First-principles data

Formula, Space group, Functional, CBM effective mass [mₑ]
AuAlS₂, P6₃/mmc, DFT (PBEsol), 0.30
KSnAlF₆, P1, DFT (PBEsol), 0.74
K₂TlInO₄, P2/m, TASK, 0.45
In₄AsP₃, Cm, r2SCAN meta-GGA, 0.06
Li₃Hg₂In₃Te₈, P4̄, AM05, 0.12
Br₂ICl, C2/m, DFT-LDA, 1.19
KLi₂SbS₄, I4̄2m, mBEEF, 0.88
LuHfNbO₆, P3̄1c, r2SCAN meta-GGA, 1.45
InAl₃BiAs₃, Pm, HSE06 hybrid DFT, 0.09
Sr2PbO4, Cmce, DFT (PBEsol), 0.53
KMgBO3, C2/c, mTASK, 0.57
Ca₆Al₃GaAs₈, P1, DFT (PBEsol), 0.46